Relaxed structures from a DFT study of interstitial H in amorphous In-Ga-Mg oxide (In:Ga:Mg = 1:1:1)

They can include metastable forms and reference structures, such as a clean host or a free molecule. Learned potentials proposed many of the starting structures, and made any amorphous part.

A periodic cell (Ga22HIn22Mg22O88, charge +1), relaxed in r2SCAN:
155
Lattice="12.4219 0 0 0 12.4219 0 0 0 12.4219" pbc="T T T"
O 8.826 7.272 0.029
Mg 9.701 9.177 0.024
In 1.576 1.176 0.107
O 9.488 2.43 0.264
Mg 10.484 0.256 0.463
O 3.501 6.896 0.482
O 11.001 10.708 0.501
O 0.918 6.035 0.717
Mg 7.229 8.092 0.828
O 7.979 9.953 0.753
Ga 8.287 3.624 0.958
O 11.062 8.102 1.17
O 5.302 8.631 1.156
O 1.357 11.634 1.21
In 5.157 0.947 1.375
O 6.053 11.563 1.409
Mg 1.939 7.794 1.472
Mg 5.217 3.942 1.699
O 5.976 5.743 1.7
O 6.848 2.782 1.82
Mg 9.769 6.738 1.824
Ga 4.687 7.05 1.887
O 11.962 3.437 2.033
O 1.721 1.706 2.166
O 8.894 4.873 2.199
Mg 0.556 5.135 2.349
Mg 4.784 10.184 2.3
O 10.963 0.081 2.547
In 11.014 10.267 2.531
Ga 7.477 10.902 2.459
O 2.523 4.673 2.622
O 2.827 9.516 2.639
O 4.444 2.428 2.689
O 8.196 7.627 2.737
Ga 2.235 11.297 2.749
O 3.975 12.02 2.964
Ga 2.682 2.929 3.071
O 11.266 6.001 3.055
In 0.063 1.277 3.279
O 1.434 7.058 3.338
In 10.477 3.984 3.374
In 7.284 5.867 3.356
O 9.1 10.586 3.353
O 7.454 0.28 3.478
O 6.311 9.841 3.461
Ga 7.292 2.297 3.567
O 4.16 7.047 3.601
Mg 9.428 0.212 3.71
O 9.145 2.306 3.748
Ga 12.12 7.363 3.915
O 11.844 9.165 4.029
Ga 2.732 5.731 4.219
O 1.288 12.034 4.165
Mg 2.84 8.459 4.337
In 4.087 0.959 4.543
O 7.011 4.092 4.458
In 7.77 8.867 4.523
O 11.714 2.531 4.743
O 2.605 2.379 4.834
O 6.033 1.782 4.983
O 4.184 4.647 5.081
O 6.892 6.895 5.204
O 9.913 4.604 5.353
O 1.415 4.684 5.435
In 7.289 0.111 5.712
O 9.396 0.344 5.707
Ga 5.657 3.553 5.715
O 2.848 6.987 5.667
In 9.775 2.467 5.83
O 11.927 7.093 5.769
O 9.317 8.817 5.843
O 3.122 9.727 5.876
In 4.947 6.533 6.002
Mg 11.292 9.136 6.043
O 6.812 10.569 6.017
In 1.749 11.344 6.102
Mg 4.837 10.668 6.188
Ga 2.86 3.702 6.344
Mg 7.925 4.996 6.265
O 3.766 12.404 6.321
Mg 0.215 3.141 6.425
Ga 10.806 5.765 6.494
O 12.145 10.88 6.491
O 8.047 3.021 6.857
In 1.305 6.321 6.936
O 4.492 2.823 7.024
O 6.049 4.917 7.058
In 10.738 12.149 7.241
O 11.149 1.99 7.346
O 9.166 6.143 7.28
Ga 9.129 7.963 7.45
O 1.733 2.532 7.57
O 12.051 5.074 7.683
O 6.822 0.541 7.766
O 2.884 5.009 7.791
O 4.645 7.587 7.791
O 10.858 8.379 7.94
Mg 7.429 10.237 7.872
Mg 3.465 1.368 7.965
O 5.126 10.368 8.116
In 3.251 9.253 8.157
O 9.239 11.109 8.189
O 2.103 11.198 8.202
Ga 7.636 2.145 8.398
O 1.773 7.758 8.373
O 7.651 8.39 8.388
Ga 5.049 4.042 8.534
H 9.096 5.739 8.898
Ga 5.734 11.921 8.907
Mg 3.364 6.436 9.104
O 11.65 0.161 9.179
Ga 10.992 1.969 9.209
In 6.103 7.428 9.257
O 6.358 2.955 9.433
Ga 0.743 11.529 9.379
O 9.134 1.855 9.494
O 3.659 3.036 9.519
In 1.688 3.702 9.463
O 4.371 0.451 9.567
Mg 11.494 5.385 9.681
O 5.156 5.558 9.693
Ga 11.185 8.789 9.652
O 9.541 5.561 9.751
O 7.149 11.075 9.835
O 11.886 3.392 9.969
O 0.23 9.858 10.031
Ga 9.119 11.19 10.005
O 3.499 8.259 10.247
O 1.919 5.678 10.321
Mg 1.455 7.87 10.368
O 11.878 7.24 10.479
O 9.788 9.55 10.542
In 4.896 2.228 10.947
Mg 3.582 11.813 11.039
O 1.635 11.938 10.961
Mg 8.323 1.617 11.297
O 6.129 7.501 11.35
Ga 9.095 5.753 11.512
O 4.818 10.421 11.534
O 8.986 12.201 11.534
Mg 5.876 5.428 11.595
Ga 4.585 8.569 11.743
O 1.504 3.252 11.792
O 6.446 1.106 11.873
O 7.685 4.604 11.915
In 6.807 11.255 11.908
O 10.846 5.312 12.109
O 11.96 1.255 12.172
In 2.586 5.029 12.226
In 0.508 10.456 12.152
O 3.694 0.962 12.291
In 11.637 3.301 12.316
O 4.572 4.038 12.271
O 1.113 8.505 12.283
Ga 12.008 7.048 12.371

A periodic cell (Ga22HIn22Mg22O88, charge +1), relaxed in HSE06:
155
Lattice="12.4219 0 0 0 12.4219 0 0 0 12.4219" pbc="T T T"
O 8.813 7.273 0.034
Mg 9.701 9.174 0.027
In 1.571 1.179 0.116
O 9.484 2.45 0.247
Mg 10.507 0.234 0.462
O 3.495 6.865 0.487
O 11.026 10.695 0.518
O 0.914 6.028 0.705
Mg 7.233 8.102 0.848
O 7.971 9.964 0.75
Ga 8.293 3.638 0.955
O 11.054 8.084 1.149
O 5.295 8.614 1.148
O 1.38 11.633 1.209
In 5.118 0.932 1.373
O 6.057 11.578 1.42
Mg 1.937 7.76 1.466
Mg 5.25 3.927 1.657
O 5.969 5.732 1.731
O 6.872 2.785 1.826
Mg 9.762 6.741 1.831
Ga 4.68 7.032 1.88
O 11.932 3.462 2.015
O 1.696 1.721 2.171
O 8.896 4.874 2.208
Mg 0.535 5.134 2.332
Mg 4.796 10.174 2.301
In 11 10.273 2.54
Ga 7.48 10.916 2.466
O 10.975 0.076 2.561
O 4.438 2.442 2.644
O 2.48 4.673 2.644
O 8.19 7.616 2.748
O 2.848 9.531 2.653
Ga 2.251 11.298 2.751
O 3.98 12.042 2.969
Ga 2.687 2.932 3.061
O 11.261 6.005 3.064
In 0.078 1.246 3.307
O 1.423 7.075 3.339
O 9.102 10.601 3.341
In 10.478 3.985 3.377
In 7.279 5.857 3.363
O 7.469 0.289 3.497
O 6.327 9.842 3.452
Ga 7.304 2.296 3.567
O 4.13 7.046 3.582
Mg 9.435 0.215 3.719
O 9.156 2.31 3.761
Ga 12.117 7.361 3.924
O 11.807 9.156 4.021
Ga 2.723 5.74 4.214
O 1.308 12.027 4.173
Mg 2.851 8.46 4.335
O 7.028 4.09 4.47
In 7.75 8.846 4.516
In 4.081 0.958 4.559
O 11.732 2.514 4.739
O 2.63 2.389 4.824
O 6.022 1.787 4.971
O 4.184 4.661 5.079
O 6.845 6.915 5.175
O 9.948 4.583 5.368
O 1.416 4.686 5.457
In 7.292 0.124 5.715
O 9.396 0.343 5.717
Ga 5.646 3.562 5.695
O 2.846 6.988 5.664
In 9.796 2.455 5.829
O 11.924 7.098 5.776
O 9.283 8.828 5.843
O 3.12 9.729 5.883
In 4.937 6.525 6.013
Mg 11.264 9.141 6.033
O 6.781 10.604 6.022
In 1.739 11.323 6.109
Mg 4.817 10.688 6.219
Ga 2.863 3.715 6.346
Mg 7.943 4.948 6.281
O 3.739 12.412 6.328
Mg 0.226 3.136 6.42
Ga 10.814 5.766 6.503
O 12.127 10.886 6.463
O 8.082 3 6.869
In 1.314 6.319 6.944
O 4.493 2.834 7.014
O 6.058 4.907 7.041
In 10.738 12.141 7.247
O 11.158 1.982 7.341
O 9.164 6.145 7.264
Ga 9.116 7.961 7.443
O 1.741 2.551 7.575
O 12.058 5.098 7.698
O 6.822 0.54 7.77
O 2.905 5.019 7.786
O 4.647 7.591 7.789
O 10.833 8.402 7.94
Mg 7.438 10.25 7.855
Mg 3.476 1.392 7.965
O 5.108 10.372 8.134
In 3.245 9.243 8.159
O 9.235 11.127 8.203
O 2.076 11.153 8.2
Ga 7.646 2.138 8.406
O 1.783 7.748 8.379
O 7.639 8.4 8.374
Ga 5.057 4.043 8.523
H 9.101 5.753 8.891
Ga 5.734 11.921 8.909
Mg 3.373 6.436 9.105
O 11.671 0.165 9.159
Ga 10.999 1.966 9.201
In 6.101 7.441 9.244
O 6.357 2.951 9.423
Ga 0.743 11.518 9.393
O 9.142 1.852 9.502
O 3.666 3.037 9.513
In 1.697 3.701 9.465
O 4.37 0.452 9.562
Mg 11.486 5.374 9.692
O 5.177 5.565 9.666
O 9.537 5.582 9.745
Ga 11.185 8.782 9.653
O 7.142 11.079 9.849
O 11.897 3.384 9.962
Ga 9.105 11.171 10.017
O 0.213 9.862 10.052
O 1.941 5.661 10.319
O 3.499 8.267 10.252
Mg 1.465 7.854 10.375
O 11.888 7.236 10.473
O 9.788 9.54 10.547
In 4.901 2.227 10.937
Mg 3.581 11.822 11.037
O 1.635 11.928 10.97
Mg 8.333 1.599 11.307
O 6.12 7.506 11.325
Ga 9.093 5.763 11.509
O 8.996 12.191 11.542
Mg 5.876 5.431 11.56
O 4.815 10.435 11.553
Ga 4.597 8.581 11.733
O 1.506 3.249 11.793
O 6.438 1.102 11.869
O 7.683 4.626 11.921
In 6.798 11.264 11.918
O 10.847 5.304 12.075
O 11.962 1.26 12.183
O 4.58 4.043 12.245
In 2.584 5.019 12.22
In 0.529 10.444 12.168
O 3.684 0.974 12.28
In 11.627 3.296 12.317
O 1.121 8.499 12.287
Ga 12.003 7.037 12.362

A periodic cell (Ga22HIn22Mg22O88, charge -1), relaxed in r2SCAN:
155
Lattice="12.4219 0 0 0 12.4219 0 0 0 12.4219" pbc="T T T"
In 1.605 1.218 0.06
O 8.859 7.291 0.06
O 9.509 2.474 0.254
Mg 10.509 0.215 0.418
O 11.032 10.679 0.43
O 3.53 6.857 0.45
O 0.949 6.102 0.689
O 7.98 9.924 0.733
Ga 8.316 3.691 0.932
Mg 7.248 8.045 0.85
O 11.065 8.123 1.206
O 5.339 8.576 1.155
O 1.304 11.653 1.244
In 5.196 0.977 1.31
O 6.088 11.582 1.389
Mg 2 7.803 1.463
O 6.881 2.761 1.743
Mg 5.258 3.933 1.718
O 6.024 5.721 1.736
Mg 9.775 6.721 1.839
Ga 4.711 6.996 1.871
O 11.991 3.518 1.967
O 1.742 1.705 2.104
O 8.931 4.853 2.246
Mg 0.547 5.2 2.309
Mg 4.837 10.165 2.251
Ga 7.506 10.918 2.436
O 10.928 0.041 2.457
In 11.001 10.227 2.47
O 2.493 4.679 2.574
O 2.88 9.478 2.612
O 4.447 2.415 2.671
Ga 2.288 11.24 2.697
O 8.221 7.583 2.766
O 3.994 12.005 2.885
Ga 2.667 2.94 3.018
O 11.251 6.007 3.079
In 0.148 1.052 3.189
O 1.405 7.081 3.321
O 9.118 10.62 3.294
O 7.482 0.309 3.449
In 10.563 3.908 3.377
Ga 7.254 2.294 3.527
In 7.299 5.839 3.456
O 4.07 7.022 3.545
O 6.345 9.874 3.452
Mg 9.465 0.245 3.71
O 9.104 2.376 3.794
Ga 12.099 7.389 3.923
O 11.78 9.176 4.027
O 1.319 11.901 4.127
Ga 2.689 5.722 4.186
O 6.816 4.019 4.313
Mg 2.8 8.452 4.329
In 4.075 0.951 4.474
In 7.793 8.835 4.502
O 11.684 2.134 4.642
O 2.538 2.336 4.753
O 6.019 1.739 4.987
O 4.088 4.61 5.036
O 6.697 7.02 5.106
O 1.358 4.711 5.372
O 10.704 4.304 5.487
In 7.245 0.068 5.689
O 9.346 0.343 5.706
Ga 5.577 3.519 5.675
O 2.829 6.987 5.659
O 11.965 7.16 5.778
In 9.679 2.463 5.852
O 9.204 9.103 5.902
O 3.031 9.686 5.942
In 4.89 6.491 5.969
Mg 11.131 9.104 6.098
O 6.729 10.573 6.092
In 1.711 11.368 6.123
Mg 0.053 3.15 6.158
Mg 4.781 10.639 6.193
O 3.776 12.342 6.189
Ga 2.751 3.637 6.282
Ga 10.903 5.801 6.519
O 12.127 10.82 6.543
O 9.19 6.183 6.915
In 1.314 6.327 6.936
O 4.348 2.731 6.962
O 8.042 3.087 6.97
O 5.849 4.837 7.027
In 10.797 12.217 7.212
O 11.068 1.993 7.344
Mg 7.752 4.988 7.264
Mg 8.132 9.884 7.322
O 1.526 2.66 7.433
O 6.813 0.537 7.732
O 2.916 4.974 7.77
O 4.702 7.445 7.831
O 12.105 5.314 7.863
Mg 3.325 1.179 7.965
O 10.801 8.329 8.009
In 3.353 9.049 8.133
O 4.863 10.391 8.12
O 1.926 12.07 8.087
O 9.307 11.206 8.179
Ga 9.241 7.372 8.339
Ga 7.516 2.105 8.436
O 1.772 7.763 8.387
Ga 4.744 3.986 8.493
O 7.752 8.383 8.487
Ga 5.843 11.765 8.818
H 7.386 5.74 8.968
Ga 10.87 2.037 9.202
Mg 3.33 6.384 9.154
In 6.252 7.136 9.211
O 11.514 0.254 9.275
In 1.535 3.712 9.337
O 6.201 2.986 9.36
Ga 0.713 11.806 9.389
O 4.511 0.368 9.543
O 9.023 1.95 9.538
O 3.435 2.839 9.478
Ga 11.308 8.937 9.621
O 9.634 6.123 9.666
O 4.895 5.394 9.778
Mg 11.53 5.546 9.804
O 0.343 10.029 9.913
O 7.171 11.045 9.88
O 11.779 3.445 9.964
Ga 9.082 11.191 9.975
O 1.808 5.654 10.289
O 3.482 8.204 10.263
Mg 1.504 7.895 10.406
O 11.966 7.421 10.535
O 9.855 9.592 10.511
In 4.854 2.169 10.858
Mg 3.643 11.78 10.986
O 1.686 12.002 10.967
O 6.124 7.384 11.324
Mg 8.319 1.603 11.35
Ga 9.127 5.867 11.399
Mg 5.868 5.325 11.524
O 9 12.203 11.529
O 4.799 10.355 11.585
Ga 4.633 8.487 11.709
O 6.44 1.115 11.848
O 1.454 3.275 11.785
O 7.763 4.657 11.85
In 6.796 11.226 11.895
O 10.892 5.366 11.992
In 0.547 10.519 12.105
O 11.977 1.253 12.177
In 2.592 5.009 12.166
O 3.708 0.93 12.259
In 11.629 3.313 12.284
O 4.569 3.966 12.29
O 1.177 8.591 12.305
Ga 12.037 7.13 12.39
Mg 9.701 9.176 12.402

A periodic cell (Ga22HIn22Mg22O88, charge -1), relaxed in HSE06:
155
Lattice="12.4219 0 0 0 12.4219 0 0 0 12.4219" pbc="T T T"
In 1.593 1.218 0.074
O 8.846 7.299 0.074
O 9.503 2.497 0.235
Mg 10.532 0.196 0.416
O 11.058 10.67 0.443
O 3.524 6.828 0.454
O 0.946 6.102 0.68
O 7.979 9.939 0.737
Ga 8.318 3.703 0.929
Mg 7.264 8.066 0.895
O 5.34 8.556 1.142
O 11.061 8.111 1.187
O 1.333 11.641 1.239
In 5.165 0.959 1.307
O 6.092 11.589 1.404
Mg 2 7.782 1.456
O 6.898 2.763 1.749
Mg 5.274 3.912 1.678
O 6.009 5.701 1.761
Mg 9.773 6.724 1.848
O 11.957 3.557 1.942
Ga 4.704 6.978 1.861
O 1.705 1.712 2.115
Mg 4.851 10.149 2.25
O 8.93 4.853 2.254
Mg 0.531 5.208 2.296
O 10.945 0.035 2.47
In 10.99 10.23 2.474
Ga 7.51 10.93 2.451
O 4.436 2.417 2.635
O 2.458 4.674 2.593
O 2.902 9.482 2.622
Ga 2.303 11.234 2.7
O 8.212 7.567 2.778
O 3.999 12.017 2.891
Ga 2.663 2.937 3.009
O 11.247 6.017 3.09
In 0.16 1.016 3.231
O 1.402 7.095 3.322
O 9.125 10.637 3.284
In 10.565 3.911 3.377
O 6.361 9.861 3.444
O 7.495 0.315 3.469
Ga 7.266 2.292 3.528
In 7.289 5.817 3.451
O 4.055 7.017 3.529
Mg 9.473 0.247 3.717
O 9.115 2.381 3.805
Ga 12.102 7.393 3.929
O 11.754 9.171 4.016
O 1.34 11.884 4.138
Ga 2.684 5.726 4.183
O 6.835 4.008 4.33
Mg 2.817 8.449 4.329
In 4.069 0.948 4.482
In 7.774 8.803 4.501
O 11.699 2.143 4.635
O 2.558 2.342 4.746
O 6.005 1.734 4.978
O 4.091 4.615 5.035
O 6.677 7.001 5.088
O 1.365 4.72 5.384
O 10.713 4.301 5.484
In 7.249 0.08 5.698
O 9.344 0.349 5.715
Ga 5.566 3.515 5.662
O 2.837 6.987 5.658
O 11.967 7.166 5.78
In 9.691 2.463 5.853
O 9.18 9.108 5.885
In 4.887 6.471 5.973
O 3.03 9.687 5.961
Mg 11.11 9.113 6.09
O 6.707 10.601 6.099
In 1.704 11.354 6.139
Mg 0.058 3.152 6.151
Mg 4.766 10.662 6.221
O 3.753 12.348 6.19
Ga 2.751 3.646 6.284
Ga 10.912 5.8 6.512
O 12.108 10.834 6.523
O 9.201 6.18 6.913
In 1.323 6.33 6.939
O 4.341 2.734 6.959
O 8.073 3.086 6.985
O 5.857 4.821 7.016
Mg 7.758 4.983 7.236
In 10.787 12.212 7.225
O 11.065 1.981 7.341
Mg 8.123 9.891 7.309
O 1.52 2.686 7.435
O 6.815 0.543 7.74
O 2.924 4.981 7.764
O 4.724 7.44 7.822
O 12.105 5.339 7.864
Mg 3.314 1.18 7.965
O 10.787 8.353 8.01
In 3.376 9.025 8.132
O 4.841 10.407 8.139
O 1.895 12.095 8.081
O 9.297 11.206 8.187
Ga 9.24 7.378 8.326
Ga 7.527 2.109 8.443
O 1.794 7.756 8.388
Ga 4.751 3.974 8.486
O 7.747 8.384 8.468
Ga 5.842 11.773 8.825
H 7.4 5.738 8.938
Ga 10.871 2.039 9.197
Mg 3.346 6.376 9.153
In 6.267 7.124 9.193
O 11.515 0.261 9.268
In 1.542 3.721 9.332
O 6.197 2.971 9.359
Ga 0.709 11.814 9.402
O 4.505 0.37 9.549
O 9.026 1.949 9.548
O 3.433 2.841 9.476
Ga 11.313 8.935 9.625
O 9.622 6.15 9.673
O 4.913 5.388 9.752
Mg 11.506 5.546 9.796
O 0.328 10.044 9.923
O 7.161 11.063 9.901
O 11.79 3.445 9.953
Ga 9.072 11.177 9.982
O 1.837 5.639 10.29
O 3.49 8.207 10.262
Mg 1.521 7.867 10.411
O 11.981 7.417 10.525
O 9.86 9.589 10.517
In 4.85 2.164 10.852
Mg 3.64 11.785 10.992
O 1.682 12.001 10.976
O 6.116 7.379 11.29
Mg 8.322 1.587 11.36
Ga 9.12 5.885 11.404
Mg 5.864 5.325 11.498
O 9.01 12.195 11.535
O 4.801 10.365 11.6
Ga 4.653 8.495 11.692
O 1.45 3.273 11.802
O 6.428 1.111 11.857
O 7.757 4.681 11.86
In 6.792 11.233 11.911
O 10.887 5.369 11.97
In 0.567 10.506 12.111
O 11.975 1.262 12.18
In 2.587 4.999 12.166
O 3.695 0.94 12.255
In 11.623 3.314 12.28
O 4.569 3.968 12.265
O 1.186 8.585 12.301
Ga 12.031 7.119 12.379
Mg 9.702 9.179 12.406

A periodic cell (Ga22In22Mg22O88), relaxed in r2SCAN:
154
Lattice="12.4219 0 0 0 12.4219 0 0 0 12.4219" pbc="T T T"
In 1.592 1.214 0.052
O 8.854 7.296 0.076
O 9.494 2.452 0.237
Mg 10.484 0.219 0.404
O 11.018 10.68 0.419
O 3.524 6.934 0.483
O 0.948 6.103 0.67
O 7.984 9.942 0.748
Mg 7.243 8.08 0.839
Ga 8.316 3.659 0.941
O 11.089 8.111 1.174
O 5.353 8.591 1.234
O 1.281 11.642 1.24
In 5.143 0.941 1.329
O 6.096 11.58 1.431
Mg 1.954 7.834 1.456
Mg 5.219 3.915 1.653
O 5.958 5.703 1.739
O 6.877 2.816 1.82
Mg 9.791 6.731 1.837
O 11.993 3.535 1.933
Ga 4.693 7.021 1.927
O 1.734 1.714 2.098
O 8.949 4.852 2.223
Mg 0.55 5.21 2.298
Mg 4.84 10.174 2.305
O 10.911 0.032 2.451
In 11.007 10.233 2.463
Ga 7.506 10.911 2.477
O 4.425 2.423 2.648
O 2.499 4.689 2.583
O 2.868 9.473 2.622
O 8.205 7.58 2.74
Ga 2.269 11.232 2.691
O 3.975 12.006 2.886
Ga 2.652 2.943 3.032
O 11.259 6.012 3.074
In 0.132 1.045 3.162
In 7.297 5.804 3.348
O 1.418 7.077 3.315
O 9.124 10.588 3.314
In 10.581 3.899 3.363
O 7.483 0.296 3.506
O 6.352 9.863 3.516
Ga 7.291 2.296 3.567
O 4.123 7.034 3.628
Mg 9.464 0.213 3.726
O 9.142 2.345 3.769
Ga 12.109 7.386 3.927
O 11.768 9.169 4.022
O 1.306 11.908 4.119
Ga 2.68 5.718 4.208
Mg 2.783 8.454 4.343
In 4.068 0.95 4.474
O 7.016 4.077 4.503
In 7.825 8.782 4.487
O 11.718 2.157 4.625
O 2.554 2.348 4.774
O 6.003 1.779 4.955
O 4.123 4.606 5.03
O 6.838 6.835 5.166
O 1.371 4.695 5.397
O 10.673 4.312 5.455
In 7.253 0.092 5.735
O 9.365 0.322 5.72
Ga 5.565 3.502 5.699
O 2.804 6.984 5.666
In 9.724 2.435 5.84
O 11.97 7.157 5.782
In 4.898 6.493 5.943
O 9.179 9.056 5.927
O 3.009 9.714 5.935
Mg 11.111 9.081 6.112
In 1.679 11.389 6.112
Mg 0.098 3.117 6.169
O 6.713 10.611 6.166
Mg 4.776 10.652 6.226
O 3.776 12.358 6.202
Ga 2.777 3.651 6.32
Mg 7.722 5.052 6.331
Ga 10.907 5.788 6.505
O 12.111 10.794 6.56
O 8.048 3.108 6.867
O 9.184 6.133 6.89
O 4.378 2.746 6.993
O 5.907 4.865 7.036
In 1.306 6.322 6.956
In 10.778 12.188 7.239
O 11.115 1.98 7.329
Mg 8.104 9.841 7.336
O 1.573 2.654 7.482
O 4.644 7.538 7.734
O 6.827 0.606 7.761
O 2.939 5.005 7.759
O 12.084 5.309 7.867
Mg 3.323 1.19 7.954
O 10.727 8.268 8.022
In 3.256 9.113 8.082
O 1.933 12.033 8.09
O 4.847 10.384 8.171
O 9.284 11.158 8.189
Ga 9.178 7.283 8.314
Ga 7.561 2.224 8.393
O 1.754 7.771 8.406
O 7.653 8.251 8.422
Ga 4.869 4.03 8.498
Ga 5.849 11.8 8.803
Mg 3.381 6.388 9.105
Ga 10.888 2.045 9.182
O 11.504 0.254 9.274
In 5.993 7.528 9.314
O 6.256 3.021 9.402
In 1.571 3.734 9.386
Ga 0.694 11.792 9.38
O 4.503 0.392 9.54
O 9.045 1.982 9.508
O 3.523 2.97 9.502
Ga 11.282 8.9 9.613
O 5.118 5.556 9.671
O 9.442 6.04 9.659
Mg 11.384 5.503 9.762
O 0.288 10.028 9.9
O 7.127 10.995 9.888
O 11.782 3.455 9.96
Ga 9.051 11.156 9.981
O 3.604 8.172 10.228
O 1.935 5.684 10.304
Mg 1.536 7.811 10.407
O 11.951 7.361 10.492
O 9.815 9.545 10.504
In 4.873 2.168 10.855
Mg 3.631 11.781 10.976
O 1.672 11.994 10.956
Mg 8.306 1.609 11.306
Ga 9.083 5.86 11.435
O 6.136 7.461 11.404
Mg 5.896 5.372 11.502
O 8.97 12.201 11.505
O 4.752 10.363 11.664
O 1.459 3.281 11.751
Ga 4.57 8.499 11.828
O 6.432 1.126 11.888
O 7.734 4.65 11.887
In 6.783 11.235 11.919
O 10.866 5.36 11.96
In 0.531 10.507 12.084
O 3.694 0.943 12.245
O 11.968 1.253 12.178
O 4.564 4.032 12.233
In 2.597 5.019 12.192
O 1.194 8.585 12.249
In 11.618 3.308 12.263
Ga 12.014 7.09 12.348
Mg 9.7 9.177 12.407

A periodic cell (Ga22HIn22Mg22O88, charge +1), relaxed in r2SCAN:
155
Lattice="12.4219 0 0 0 12.4219 0 0 0 12.4219" pbc="T T T"
In 1.566 1.228 0.065
Ga 12.043 7.073 0.122
O 8.86 7.395 0.098
Mg 9.717 9.239 0.055
O 9.491 2.516 0.192
Mg 10.53 0.25 0.409
O 3.544 6.97 0.503
O 11.062 10.716 0.477
O 0.986 6.037 0.76
O 7.984 10.002 0.78
Ga 8.261 3.677 0.881
Mg 7.243 8.135 0.87
O 5.346 8.634 1.246
O 1.352 11.682 1.215
O 11.111 8.16 1.315
In 5.12 0.941 1.359
Mg 1.995 7.83 1.509
O 6.029 11.565 1.455
Mg 5.233 3.943 1.66
O 5.983 5.729 1.748
O 6.866 2.795 1.767
Mg 9.799 6.728 1.832
Ga 4.729 7.049 1.944
O 11.98 3.415 1.986
O 1.745 1.748 2.128
O 8.878 4.884 2.151
Mg 0.58 5.106 2.375
Mg 4.8 10.183 2.365
O 10.968 0.121 2.5
In 11.05 10.303 2.529
Ga 7.483 10.92 2.489
O 2.561 4.676 2.607
O 4.479 2.433 2.68
O 2.817 9.527 2.655
Ga 2.226 11.31 2.75
O 8.221 7.591 2.755
O 3.955 12.026 2.971
Ga 2.726 2.931 3.076
O 11.297 5.985 3.079
In 0.068 1.321 3.225
In 10.444 3.94 3.255
O 1.445 7.09 3.333
O 9.134 10.611 3.328
In 7.321 5.808 3.365
O 7.441 0.271 3.486
Ga 7.263 2.275 3.53
O 6.356 9.846 3.523
Mg 9.426 0.214 3.679
O 9.126 2.279 3.692
O 4.164 7.059 3.651
Ga 12.122 7.433 3.839
O 11.821 9.209 4.064
Ga 2.72 5.719 4.231
O 1.246 12.05 4.151
O 6.958 4.029 4.422
Mg 2.801 8.45 4.357
In 7.843 8.791 4.492
In 4.095 0.922 4.574
O 11.677 2.542 4.719
O 2.61 2.348 4.825
O 6.024 1.749 4.997
O 4.154 4.638 5.092
O 9.733 4.64 5.132
O 6.933 6.808 5.213
O 1.418 4.665 5.355
In 7.269 0.075 5.731
O 9.383 0.337 5.679
Ga 5.62 3.528 5.695
O 2.798 6.971 5.679
O 11.894 7.133 5.718
In 9.742 2.47 5.769
O 3.062 9.72 5.88
In 4.952 6.525 5.961
O 9.205 8.905 5.966
Mg 11.138 9.069 6.11
O 6.768 10.571 6.139
In 1.701 11.338 6.078
Ga 10.765 5.75 6.153
Ga 2.823 3.673 6.346
Mg 7.884 5.008 6.262
Mg 4.816 10.597 6.287
O 3.772 12.362 6.336
Mg 0.187 3.11 6.405
O 12.116 10.796 6.54
O 8.086 3.039 6.878
In 1.225 6.291 6.896
O 4.46 2.825 7.026
O 6.027 4.881 7.026
In 10.758 12.168 7.189
O 11.934 4.87 7.333
Mg 8.131 9.797 7.337
O 11.083 1.972 7.352
O 9.343 5.802 7.36
O 1.698 2.506 7.575
O 4.549 7.576 7.712
O 6.826 0.538 7.771
O 2.713 4.988 7.798
Mg 3.507 1.325 7.981
O 10.775 8.254 8.072
In 3.102 9.225 8.118
O 4.973 10.231 8.224
O 9.309 11.123 8.204
O 2.086 11.247 8.169
Ga 7.612 2.125 8.383
Ga 9.224 7.296 8.422
O 1.666 7.717 8.387
Ga 5.086 4.056 8.539
O 7.688 8.218 8.453
Mg 10.598 4.733 8.79
Ga 5.835 11.741 8.829
Mg 3.364 6.409 9.043
O 11.663 0.13 9.166
Ga 10.969 1.851 9.252
In 5.884 7.744 9.284
O 6.384 2.987 9.444
In 1.673 3.773 9.449
Ga 0.787 11.591 9.381
O 4.5 0.386 9.53
O 9.106 1.914 9.503
O 3.659 3.037 9.502
O 5.146 5.618 9.614
Ga 11.236 8.993 9.637
O 11.65 3.441 9.892
O 9.728 6.138 9.854
O 7.131 10.998 9.934
O 0.321 9.903 10.035
Ga 9.024 11.17 10.001
O 3.554 8.223 10.215
H 11.166 6.749 10.323
O 2.007 5.729 10.358
Mg 1.514 7.764 10.413
O 11.838 7.411 10.648
O 9.786 9.568 10.551
In 4.916 2.187 10.892
Mg 3.622 11.812 10.993
O 1.669 11.98 10.96
Mg 8.315 1.594 11.303
O 6.107 7.54 11.368
Mg 5.9 5.461 11.456
O 9.033 12.222 11.511
Ga 9.155 5.895 11.578
O 4.729 10.382 11.649
O 1.45 3.306 11.692
O 7.74 4.722 11.839
Ga 4.534 8.523 11.841
O 6.441 1.093 11.894
In 6.737 11.234 11.952
O 11.952 1.319 12.084
In 11.601 3.384 12.241
O 4.596 4.076 12.23
In 2.631 5.04 12.226
In 0.581 10.467 12.163
O 3.682 0.989 12.252
O 1.143 8.499 12.304
O 10.814 5.441 12.385
